Simulation summary

[rev-vdW-DF2] the reaction SiHCl* → SiH* + Cl* on Rh(211) (remark: not checked against measurements): reaction energy with each species adsorbed separately = -1.28 eV
[optB88-vdW//rev-vdW-DF2] *SiH → *H + *Si on Mo(110), Si precoverage 14.3 atoms/nm², slab cell with a surface area of 1.12 nm² (remark: not checked against measurements; the surface itself rearranges; the layer rearranges into a higher form than its reference, and a lower one may exist): reaction energy with each species adsorbed separately = -0.35 eV
[r2SCAN+rVV10//rev-vdW-DF2] H abstraction from BH3* forming BH2* and H* on Ru(0001) functionalized with 2.5 acac per nm², 1.59 nm² cell, acac: acetylacetonate (remark: not checked against measurements): reaction energy with each species adsorbed separately = 0.51 eV
[ωB97M-V//r2SCAN+rVV10] a-SiO2 slab with 4.1 surface OH per nm², reaction O-[C4H12NSi]* + Hf(MeCp)2Me2 → O-Hf(MeCp)2Me* + [C4H12NSi]Me (Hf(MeCp)2Me2 = dimethylbis(methylcyclopentadienyl)hafnium) at a full inhibitor layer of bis(dimethylamino)dimethylsilane (bound by SiMe2(NMe2)2 + H* → SiC4H12N* + C2H7N; 2.1 per nm²), less one molecule per cell,, in-plane cell area 1.45 nm² (remark: not checked against measurements; one patch of a glass that a learned potential made; the reference layer relaxed to a lower form; the slab has a lower form): energy of the adsorbed products relative to the separated reactants = 0.03 eV, energy of the separated products relative to the separated reactants = -0.41 eV
[rev-vdW-DF2//r2SCAN+rVV10] Si0.5Ge0.5(100)(2×1) with one Cl per dimer atom, etch step (*Si)2(*SiCl)GeCl → the surface without it + GeCl2(g) (GeCl2 leaving, with its neighbour's Cl), Ge site, starting bonds (Å): Cl 2.16, Si 2.40, Si 2.41, Si 2.46, cell 1.22 nm² (remark: r2SCAN+rVV10 missed its lab check on desorption; for the first to leave a perfect terrace; one random arrangement of the alloy; other bonds change too): reaction energy including product desorption = 3.60 eV
[r2SCAN+rVV10//rev-vdW-DF2] CH2NH2* → CH2* + NH2* on Ir(111) (remark: not checked against measurements): reaction energy with each species adsorbed separately = 0.26 eV
[optB88-vdW//r2SCAN+rVV10] a-HfO2 slab with 6.7 surface OH per nm², reaction HfCl4 → HfCl3* + Cl* at a full inhibitor layer of (dimethylamino)trimethylsilane (bound by SiMe3(NMe2) + H* → SiC3H9* + C2H7N; 2.5 per nm²), less one molecule per cell,, in-plane cell area 1.19 nm² (remark: not checked against measurements; in the adsorbed product the ligand only bridges to the surface; one patch of a glass that a learned potential made): energy of the adsorbed products relative to the separated reactants = -2.06 eV
[r2SCAN+rVV10] bare (111) face of copper, reaction Zr(NMe2)4 → C8H23N4Zr* + H* (by C-H scission; Zr(NMe2)4 = tetrakis(dimethylamido)zirconium), in-plane cell area 0.88 nm² (remark: not checked against measurements): E(adsorbed products) − E(separated reactants), with the surface annealed = -1.49 eV
[r2SCAN+rVV10] Si40O70 model of amorphous SiOₓ with x = 1.75, reaction Si-O + H2O → Si-OH + H-O of one molecule with one Si-O bond, single 1.63 Å bond picked for low TS energy, attacked Si 4-fold coordinated by O, leaving O 2-fold coordinated by Si, bond angle at that O 137° (remark: this method missed its lab check on reaction energies; the glass is a bond-switching model): E(product) − E(empty glass) − E(free molecule) = -0.39 eV
[rev-vdW-DF2] splitting of CHCHC* into CHC* and CH* on the TaSi2(10-12) surface with silicon as the outermost layer (remark: not checked against measurements; the surface itself rearranges): reaction energy with each species adsorbed separately = 0.27 eV
[rev-vdW-DF2//r2SCAN+rVV10] bare W(110), reaction HfCp(OMe)3 → Hf(C5H5)(OMe)2* + OMe* (HfCp(OMe)3 = (cyclopentadienyl)trimethoxohafnium) at a full inhibitor layer of (dimethylamino)trimethylsilane (bound by SiMe3(NMe2) → SiC5H14N* + ½ H2; 2.0 per nm²), 1.48 nm² cell (remark: not checked against measurements; a product has no bond to the surface, and might desorb; the inhibitors move aside, over an unknown barrier): energy of the adsorbed products relative to the separated reactants = 0.83 eV
[optB88-vdW//rev-vdW-DF2] dissociation of adsorbed SiI2OCH(CH3)2 into SiIOCH(CH3)2* and I* on Si-terminated C54 TiSi2(111) (remark: not checked against measurements): reaction energy with each species adsorbed separately = 0.02 eV
[rev-vdW-DF2//r2SCAN+rVV10] TiN(111) capped by 1 ML O in the next-layer N positions, with one in three O bearing H, reaction O-H* + Ru(tmm)(CO)3 → O-Ru(CO)3(tmm·H)* (Ru(tmm)(CO)3 = tricarbonyl(trimethylenemethane)ruthenium), in-plane cell area 0.93 nm² (remark: not checked against measurements): energy of the adsorbed products relative to the separated reactants = -0.47 eV
[PBE0-D3(BJ) on r2SCAN+rVV10 geometries] OSG (SiCOH) with one methyl group per Si atom (modeled as Si22C22O33H66), reaction Si-O + H2O → Si-OH + H-O of one molecule with one Si-O bond, single typical site: bond length 1.63 Å, Si under attack with 3 O and 1 C neighbors, departing O with 2 Si neighbors and a bond angle of 148° (remark: the same calculation in r2SCAN+rVV10 missed its lab check on reaction energies; the glass is a bond-switching model): E(product) − E(empty glass) − E(free molecule) = 0.12 eV
[optB88-vdW//rev-vdW-DF2] reaction Al(CH3)3Br* + TiBr3* → Al(CH3)2Br* + Ti(CH3)Br3* on the Al-terminated Al3Ti(110) surface (remark: this method puts whole depositions too far uphill; the program warned about an electronic state; an adsorbate has partly split): reaction energy with each species adsorbed separately = -0.48 eV
[optB88-vdW//rev-vdW-DF2] breakdown of AlH(CH3) already adsorbed on Al/Sc-terminated Al3Sc(111) into AlH* and CH3* (remark: this method puts whole depositions too far uphill): reaction energy with each species adsorbed separately = 0.49 eV
[rev-vdW-DF2] surface reaction COOH(a) → CO(a) + OH(a) over Si-terminated IrSi(011) (axes b < a < c) (remark: not checked against measurements): reaction energy with each species adsorbed separately = -0.77 eV
[r2SCAN+rVV10//rev-vdW-DF2] the reaction TaF4* → TaF3* + F* on Al-terminated Al3Ta(110) (remark: this method puts whole depositions too far uphill): reaction energy with each species adsorbed separately = 0.38 eV
[r2SCAN+rVV10] NiAl(110) with 1.1 F per nm² on its terrace, etch step *NiF + *F → NiF2(g) (the Ni is an adatom, and takes F from the terrace), 0.92 nm² cell (remark: not checked against measurements; the open-shell product is less sure): reaction energy including product desorption = 3.31 eV, energy change on desorption of the gaseous product = 3.41 eV, desorption energy of the gas-phase product from its most stable adsorbed configuration found = 3.72 eV
[RPBE//rev-vdW-DF2] NH* dissociation to H* and N* on the Al/Rh-terminated RhAl(110) surface (remark: not checked against measurements): reaction energy with each species adsorbed separately = 0.78 eV
[r2SCAN+rVV10//rev-vdW-DF2] splitting of surface-bound MoO(NH)(OH)Cl2 into surface-bound MoO(NH)(OH)Cl and one chlorine adatom on the (001) face of beta-Mo2N terminated by molybdenum and nitrogen (remark: this method puts whole depositions too far uphill): reaction energy with each species adsorbed separately = -0.90 eV
[ωB97M-V//r2SCAN+rVV10] amorphous MoO3 with 4.1 × 10¹⁴ OH/cm² (model of Mo native oxide), reaction SiMe2(NMe2)2 → SiC6H18N2(H)* (in which the surface's O-H bond parts, with what it took from the surface in brackets; SiMe2(NMe2)2 = bis(dimethylamino)dimethylsilane), in-plane cell area 1.46 nm² (remark: not checked against measurements; one patch of a glass that a learned potential made): energy of the adsorbed products relative to the separated reactants = -1.52 eV
[optB88-vdW//rev-vdW-DF2] reaction cyclo[CH2CH2CH2CH2CH]* → cyclo[CH2CH2CH2CHCH]* + H* on N-terminated ε-TaN(10-11) (remark: not checked against measurements): reaction energy with each species adsorbed separately = -0.73 eV
[r2SCAN+rVV10] hydroxylated ZrO2(-111) in the monoclinic phase, with 4.5 bridging OH/nm², reaction O-H* + Ru(dmbd)(CO)3 → O-Ru(CO)3(dmbd·H)* (Ru(dmbd)(CO)3 = tricarbonyl(2,3-dimethylbutadiene)ruthenium), in-plane cell area 1.33 nm² (remark: not checked against measurements): E(adsorbed products) − E(separated reactants), with the surface annealed = -0.50 eV
[rev-vdW-DF2] splitting of chemisorbed or physisorbed CHCHCHCCH into CHCHCCH* + CH* on aluminum-terminated θ-CuAl2(001) (remark: not checked against measurements): reaction energy with each species adsorbed separately = 0.14 eV
[HSE06-D3(BJ)//r2SCAN+rVV10] otherwise H-covered 4H-SiC(0001) with bilayer steps, reaction Br* + H* → HBr(g) (recombinative desorption) at two neighbouring atoms of a step's edge (C-Br and C-H), 2.62 nm² cell (remark: not checked against measurements): ΔE_rxn (separated products) = 3.42 eV
[rev-vdW-DF2//r2SCAN+rVV10] slab of AlN(0001) with NH3 on one quarter of the topmost Al atoms and NH2 on all the others, etch step *Al + *NH2 + HI(g) → *Al-I + NH3(g) (HI turning NH2 into NH3), A_cell = 1.00 nm² (remark: not checked against measurements; the polar slab has an unscreened field): ΔE_rxn (separated reactants → separated products, best site found) = -0.34 eV, reaction energy from separated reactants to adsorbed products = -0.27 eV
[optB88-vdW//r2SCAN+rVV10] Cl-capped silicon (100)-(2×1) surface, one Cl on each atom of the dimers, reaction MoO2Cl2 → MoOCl* + O* + Cl* (in which further bonds part too, opening one of the surface's Si-Si bonds, with one of its O inserted into a bond of the surface), in-plane cell area 1.18 nm² (remark: not checked against measurements; other bonds change too): energy of the adsorbed products relative to the separated reactants = 1.05 eV
[RPBE//rev-vdW-DF2] reaction RuCl4* + AlCl3* → AlCl4* + RuCl3* on the Al-terminated RuAl(100) surface (remark: this method puts whole depositions too far uphill; a bond is so stretched that an adsorbate may be little more than its pieces): reaction energy with each species adsorbed separately = -0.30 eV
[r2SCAN on r2SCAN+rVV10 geometries] organosilicate glass (SiCOH) with CH3/Si = 1/3 (Si30C10O55H30 model), reaction Si-CH3 + H2O → Si-OH + CH4 of one molecule with one Si-CH3 bond, at one 1.83 Å bond picked as typical, with the attacked Si bonded to O at 1.61, O at 1.63, O at 1.65 and C at 1.83 Å, and the leaving C to 3 H and 1 Si at angles of 110°, 111° and 112° to the bond (remark: the same calculation in r2SCAN+rVV10 missed its lab check on reaction energies; the glass is a bond-switching model): final-state energy relative to the free reactant molecule and pristine glass (by-product in the gas phase, negative if exoergic) = -1.18 eV
[RPBE//rev-vdW-DF2] CH3CH(O)CH2NCH2* dissociation to CH3CH(O)CH2NCH* + H* on Ni-terminated δ-Ni2Si(100) (cell axes ordered b < a < c) (remark: not checked against measurements): reaction energy with each species adsorbed separately = 0.27 eV
[ωB97M-V//r2SCAN+rVV10] a-Al2O3 slab with 7.2 surface OH per nm², reaction AlMe3 → AlMe2* + Me* (AlMe3 = trimethylaluminium) at a full inhibitor layer of acetic acid (bound by AcOH + OH* → C2H3O2* + H2O; 5.4 per nm²), less one molecule per cell,, in-plane cell area 1.11 nm² (remark: not checked against measurements; one patch of a glass that a learned potential made; other bonds change too; the reference layer relaxed to a lower form; the slab has a lower form): energy of the adsorbed products relative to the separated reactants = 0.24 eV